DFT results

RPA@r²SCAN run on CaAsP (space group Pm) (remark: doubtful: the cells may differ in a second way, such as a distortion that only some of them made, so their differences needn't come from the stated change) finished: E_mix (ref. CaAs2 and CaP2, both P21/m) = 21.3 meV/atom
MACE-MPA-0 (machine-learned potential) run on Ca4AsP7 (space group Cm, #8) (remark: doubtful: the cell and its end members may not have kept one structure) finished: E_mix (ref. CaAs2 and CaP2, both P21/m) = 6.047 meV/atom